DFT results

beta-Ga2O3 (C2/m, monoclinic), pair made of gallium-site beryllium and a vacant gallium site, charge -1, spin 1/2, on the Ga site with 4 O at a mean 1.84 Å and the Ga site with 6 O at a mean 2.00 Å, about C1 symmetry, nucleus: Ga with 4 O at 1.81 to 1.85 Å, 4.07 Å from the atom with the most spin | DFT-HSE06 (remark: this charge is never the stable one; the ground state is unsure; the isotropic part lacks core polarization) | principal ⁶⁹Ga hyperfine value (smallest in size): 3.51 MHz | principal ⁶⁹Ga hyperfine value (middle in size): 3.86 MHz | principal ⁶⁹Ga hyperfine value (largest in size): 6.24 MHz
wurtzite GaN, pair made of gallium-site manganese and nitrogen-site sulfur, charge +1, spin 2, about Cs symmetry, nucleus: Ga with 4 N at 1.92 to 1.97 Å, 2.87 Å from the atom with the most spin, mean of 2 alike | DFT-HSE06 (remark: the isotropic part lacks core polarization) | principal ⁶⁹Ga hyperfine value (smallest in size): 10.7 MHz | principal ⁶⁹Ga hyperfine value (middle in size): 11.5 MHz | principal ⁶⁹Ga hyperfine value (largest in size): 14.2 MHz
HfZrO4 (Pc, monoclinic), pair made of hafnium-site gallium and hafnium-site tungsten, polar orthorhombic phase, Hf and Zr in alternate (001) planes, charge -2, spin 3/2, about C1 symmetry, nucleus: Ga with 6 O at 1.93 to 2.19 Å, part of the defect, 3.52 Å from the atom with the most spin | DFT-HSE06 (remark: the isotropic part lacks core polarization) | principal ⁶⁹Ga hyperfine value (smallest in size): 29.6 MHz | principal ⁶⁹Ga hyperfine value (middle in size): 29.9 MHz | principal ⁶⁹Ga hyperfine value (largest in size): 31.7 MHz
theta-Al2O3 (C2/m), Ga on Al's site next to N on O's site, charge 0, spin 1/2, on the Al site with 4 O at a mean 1.77 Å and the O site with 3 Al at a mean 1.79 Å, about C1 symmetry, nucleus: Ga with 3 O at 1.82 to 1.86 Å and 1 N at 1.85 Å, part of the defect, 1.85 Å from the atom with the most spin | DFT-HSE06 (remark: the isotropic part lacks core polarization) | principal ⁶⁹Ga hyperfine value (smallest in size): -123 MHz | principal ⁶⁹Ga hyperfine value (middle in size): -132 MHz | principal ⁶⁹Ga hyperfine value (largest in size): -135 MHz
zinc-blende GaAs (F-43m), Ga on As's site next to S on As's site, charge 0, spin 1/2, about C1 symmetry, nucleus: Ga with 1 Ga at 2.43 Å and 3 As at 2.46 to 2.51 Å, 2.43 Å from the atom with the most spin | DFT-HSE06 (remark: sensitive to the k-mesh; the isotropic part lacks core polarization) | principal ⁶⁹Ga hyperfine value (smallest in size): 160 MHz | principal ⁶⁹Ga hyperfine value (middle in size): 165 MHz | principal ⁶⁹Ga hyperfine value (largest in size): 225 MHz
zinc-blende GaP (F-43m, cubic), pair made of gallium-site silicon and a vacant phosphorus site, charge +1, spin 1/2, about Cs symmetry, nucleus: Ga with 3 P at 2.38 to 2.44 Å, 3.65 Å from the atom with the most spin, mean of 2 alike | DFT-HSE06 (remark: this charge is never the stable one; the isotropic part lacks core polarization) | principal ⁶⁹Ga hyperfine value (smallest in size): 368 MHz | principal ⁶⁹Ga hyperfine value (middle in size): 374 MHz | principal ⁶⁹Ga hyperfine value (largest in size): 421 MHz